With PBEsol on HSE06 geometries, we obtain for the Ba_Hf–S_O center in monoclinic hafnia (charge -1, spin 1/2, on the O site with 3 Hf at a mean 2.08 Å, about C1 symmetry, nucleus: Ba with 6 O at 2.36 to 2.61 Å and 1 S at 2.97 Å, part of the defect, 2.97 Å from the atom with the most spin) (remark: this charge is never the stable one) a quadrupole coupling eQVzz/h of ¹³⁷Ba of 102 MHz and a net spin on the atom (in its Voronoi cell) of 0.026 electrons.